r²SCAN gives cobalt antimony sulfide in #198 a magnetic moment of 0.0 μ_B/atom.
r2SCAN+U gives LaFeO₄ in #141 (remark: the magnetic order is undecided) a magnetic moment of 0.5 μ_B/atom.